- ZrO2/SiO2 on Si(001), Si atom (bonded to 4 O at 1.61 to 1.65 Å; 2.5 Å into the amorphous SiO2 from the Si/SiO2 interface at the channel's lower face) in a stack: HSE06 ΔSCF (remark: atoms' shifts narrowly missed their lab check; one small model of the interface; the frozen core made Si's shifts 12% too large in test molecules; includes this model's interface dipole) EB − ⟨EB⟩ for Si 2p (average taken inside the Si layer) 3.16 eV
- O adatom on clean TiC(100), coverage of 0.82 × 10¹⁴ cm⁻²: r²SCAN+rVV10 shortest bond from adsorbate O to surface Ti 2.10 Å, shortest bond from adsorbate O to surface C 1.35 Å
- the reaction HCOOH* + O* → HCOO* + OH* on Mo(110): RPBE//rev-vdW-DF2 (remark: not checked against measurements) reaction energy relative to isolated adsorbed species, without coadsorbate interactions 0.04 eV
- Cu [Fm-3m], free-standing 1.86 nm thick (111) film, 9 atomic layers, with 9 H atoms/nm² adsorbed in an ordered layer on the top face, 300 K, current along [1-21]: RPBE on rescaled r²SCAN geometries (remark: not checked against measurements) conductance per unit width in the ballistic limit 21.0 G₀/nm, ballistic Landauer conductance per cross-sectional area G/A 0.853 ×10¹⁵ S/m², ballistic conductance per area normalized to the bulk value 0.795, σ/σ_bulk in the constant relaxation time approximation with τ = τ_bulk 0.591, ballistic conductance ratio G/G_clean (same crystallographic direction) 0.812